We ran hybrid DFT (HSE06) on the (100) surface of LaMnFeSi2 (space group I-4m2) (5.9 Å film) and found that its calculated band gap is 0.0 eV. We ran DFT-PBEsol on ZnCd3Hg2O6 (space group Cm) and found that its mean distance from Cd to its 6 nearest neighbours is 2.315 Å and its mean distance from Zn to its 6 nearest neighbours is 2.178 Å. We ran DFT (LDA) on Bi_Ge (site 1 of 5) in Sn4Si4C3Ge5 (space group P1) (1 out of 10) (remark: doubtful: it includes the strain energy of another functional's geometry) and found that its substitution energy is 1.7 eV. We ran DFT (LDA) on the TiTaZnC(11-20) surface (space group R3m) (film thickness 9.2 Å) and found that its work function is 3.5 eV. When Ta2WVS8 (space group Imm2) is calculated with r²SCAN+D3(BJ), the lattice constant a is 3.247 Å, the lattice constant b is 24.36 Å and the lattice constant c is 5.639 Å. We ran DFT-PBEsol on Sr2TiPtO6 (space group I4/m) (remark: doubtful) and found that its hole mass (harmonic mean over directions) is 1.808 m_e. Measurements on bulk Bi2O3 (β, tetragonal, P-421c) find a band gap of 2.58 eV. When the Bi2O3(010) surface (space group Pbcn) (film thickness 10.4 Å) is calculated with DFT (r2SCAN), the calculated smallest direct gap is 2.868 eV. When the (110) surface of Zr4AgZn (space group P4/mmm) (9.2 Å film) is calculated with BEEF-vdW, the density of states within about 0.2 eV of the Fermi level is 1.268 states/eV per atom.